4H-SiC [P6₃mc], iron substitutional on silicon, 4H, Si(h) site, charge state -1, 5 unpaired electrons; r2SCAN + T-matrix (remark: not checked against measurements; the defect's scattering is probably a little low; a weak resonance can come from the cell's size; leaves out scattering by the defect's spin or reorientation); ν_res for phonon scattering: 6.2 THz
diamond cubic Si [Fd-3m], interstitial Al, charge +1; PBEsol (partly with r2SCAN force constants) + T-matrix (remark: not checked against measurements; from a small supercell, whose images affect the defect strongly); ν_res for phonon scattering: 6.8 THz
diamond (C), substitutional silver atom, charge-neutral, N↑ − N↓ = 3; HSE06 (partly with r2SCAN force constants) + T-matrix (remark: not checked against measurements; leaves out scattering by the defect's spin or reorientation; from a small supercell, whose images affect the defect strongly); ν_res for phonon scattering: 5.3 THz